First-principles data

[r2SCAN] Na3AlO3 (No. 2): calculated band gap = 3.5 eV